Computed values

CrCu₂Cl₆ (R3, rhombohedral) | rev-vdW-DF2 | formation energy -0.9 eV per atom
Co₃Fe₂Ge (P3̄m1, trigonal) | MS2 (remark: doubtful: it includes the strain energy of another functional's geometry) | formation energy -0.3 eV per atom
NaGaSbH (P63mc) | SCAN (remark: doubtful: it includes the strain energy of another functional's geometry) | formation energy -0.3 eV per atom
Zr4AlIn (Cm) | PBEsol | formation energy -0.3 eV per atom
copper carbodiimide (R3̄m, rhombohedral) | WC | formation energy 0.3 eV per atom
ordered CdPbSb₀.₅P₀.₅As (P1, triclinic) | PBEsol | formation energy 0.1 eV per atom
PtC₂O₄ (P2₁/c, monoclinic) | rev-vdW-DF2 | formation energy -0.9 eV per atom
BiPu₄As₃ (Pm3̄m, cubic) | PBEsol | formation energy -0.9 eV per atom
Pt₃Cu₃Rh₂ (C222, orthorhombic) | PBEsol | formation energy 0.0 eV per atom
Hf₆CSb (R3̄, rhombohedral) | SCAN+rVV10 (remark: doubtful: it includes the strain energy of another functional's geometry) | formation energy -0.4 eV per atom
ZnLi₂GeS₄ (I4̄2m, tetragonal) | r2SCAN | formation energy -1.0 eV per atom
AlInZn₃S₆ (R3, rhombohedral) | PET-OMat-S (machine-learned potential) | formation energy -0.8 eV per atom